Calculated properties

compound, case, functional, remark, thermochemical threshold Eth(0 K) [eV]
reaction GeH3(SH)(g) + e⁻ → GeH3(g) + SH⁻(g), -, B2GP-PLYP-D3(BJ)//ωB97X-D3(BJ), not checked against measurements, 1.10
BBr + I⁻ channel of DEA to gaseous BBrI, -, PBE0-D3(BJ)//ωB97X-D3(BJ), not checked against measurements, -0.65
the gas-phase ion-pair formation e⁻ + PH2(NMe2) → PH(NMe2)⁺ + H⁻ + e⁻, -, B2GP-PLYP-D3(BJ)//ωB97X-D3(BJ), not checked against measurements, 9.16
the gas-phase ion-pair formation e⁻ + AsH(vinyl) → AsH⁻ + C2H3⁺ + e⁻, -, r²SCAN-D4//ωB97X-D3(BJ), not checked against measurements, 10.63
gas-phase dissociative ionization e⁻ + Me2SO → CH3S(O)CH2⁺ (rearranged) + H + 2 e⁻, parent molecule: dimethyl sulfoxide, r²SCAN-D4//ωB97X-D3(BJ), not checked against measurements, 11.53
NH2⁺ + NH2CH2CH2 + 2e⁻ fragmentation channel of gas-phase H2NCH2CH2NH2 under electron impact, parent molecule: ethylenediamine, B2GP-PLYP-D3(BJ)//ωB97X-D3(BJ), this method's mean absolute error is over its lab check's limit, 14.64
gas-phase ion-pair formation e⁻ + GaMe2(vinyl) → GaMe(vinyl)⁺ + CH3⁻ + e⁻, -, B2GP-PLYP-D3(BJ)//ωB97X-D3(BJ), not checked against measurements, 9.18
ion-pair production in the gas phase (e + YCl3(PH3) → PH3⁺ + YCl3⁻ + e), -, CCSD(T)//ωB97X-D3(BJ), not checked against measurements, 9.11